Computed values

Calculations on substitutional Si on the C site at the C-core 30° Shockley partial in the basal plane of hexagonal silicon carbide (space group No. 186) (4H polytype, Burgers vector 1/3⟨1-100⟩, line along ⟨11-20⟩, glide plane (0001), core structure: glide set, with its core atoms paired along the line, one defect per 12.3 Å of line) with HSE06 on r2SCAN geometries (remark: not checked against measurements) yield a most stable charge state (at the core, Fermi level at mid-gap) of 0.00 e, a most stable charge state (in the bulk, Fermi level at mid-gap) of 0.00 e, a transition level above the bulk valence band (+2/+1, at the core) of 0.58 eV, a transition level above the bulk valence band (+1/0, at the core) of 0.86 eV, a transition level above the bulk valence band (0/-1, at the core) of 2.29 eV and a transition level above the bulk valence band (+1/0, in the bulk) of 0.29 eV.
With harmonic transition-state theory on RPBE//rev-vdW-DF2, we obtain for HCOOH* → HCO* + OH* on CO/Mo(110) (CO precoverage = 10.7 nm⁻²) (periodic surface cell of 1.12 square nanometres) (remark: the barrier may be too high, as the path starts above the reactants' lowest state; any barrier to entering the layer is left out) a log10 of the reaction probability per collision from the gas (300 °C, if the layer doesn't block it) of -22.2.